Calculations on the C-Hf pair (CN–HfAl) in wurtzite AlN (C3v-symmetric defect, net charge 0) with RPBE at r2SCAN's lattice yield a mean separation of the defect's carbon atom from 3 neighbouring aluminum atoms of 1.912 Å.